DFT results

At the PBEsol level, the (0001) surface of PuCl3 in P63/m (10.4 Å film) (remark: doubtful) shows a work function of 5.21 eV.